Compound & Case & Theory & Remark & Binding energy of occupied level 18 (counted from the highest, with levels of like energy grouped) [eV] & Binding energy of occupied level 19 (counted from the highest, with levels of like energy grouped) [eV] & Binding energy of occupied level 20 (counted from the highest, with levels of like energy grouped) [eV] & Binding energy of occupied level 21 (counted from the highest, with levels of like energy grouped) [eV] & Binding energy of occupied level 22 (counted from the highest, with levels of like energy grouped) [eV] \\
\hline
gaseous PMe2(NiPr2) & name: (diisopropylamino)dimethylphosphine & G0W0@ωB97X-D3(BJ)//ωB97X-D3(BJ) & not checked against measurements & 22.2 & 22.9 & 23.8 & 24.9 & 27.9 \\